Calculated properties

* 4H-polytype SiC, (000-1) surface with bilayer steps, remaining dangling bonds terminated by H, reaction PH3(g) → PH2* + H* (dissociative adsorption) at two neighbouring atoms of a step's edge (bare Si and bare Si), A = 2.62 nm² per surface cell: ωB97M-V//r2SCAN+rVV10 (remark: not checked against measurements; a structure isn't fully relaxed; its electronic state is in doubt) adsorption energy before reaction (negative if bound) -0.64 eV, reaction energy ΔE, separated reactants → product -3.54 eV
* reaction Ti(N(CH3)2)2(HCl)NCl* → Ti(N(CH3)2)2NCl* + HCl* on N/Ti-terminated TiN(100): RPBE//rev-vdW-DF2 (remark: the barrier may be far too high, as the path may not begin at the reactant's lowest pose; a reactant or product has no intact minimum) activation energy from the adsorbed reactant 0.19 eV
* reactant complex of the gas-phase ligand exchange MoOCl4 + SiH3N(CH3)2 → MoO(N(CH3)2)Cl3 + SiH3Cl, singlet spin state: ωB97X-D3(BJ) separation of the silicon and chlorine atoms between which the reaction forms a bond 3.16 angstrom, Si-Cl MBO (bond formed on reaction) 0.07
* Rh(acac)3 adsorbed on Rh(111) precovered with 3.8 CO per nm², 1.57 nm² cell, acac: acetylacetonate: rev-vdW-DF2 shortest interfacial C–Rh bond, adsorbate C to surface Rh 2.17 angstrom, shortest interfacial O–Rh bond, adsorbate O to surface Rh 2.02 angstrom, longest C–C bond in the adsorbed species 1.51 angstrom, maximum Rh-O bond length within the adsorbate 2.08 angstrom, maximum C-O bond length within the adsorbate 1.40 angstrom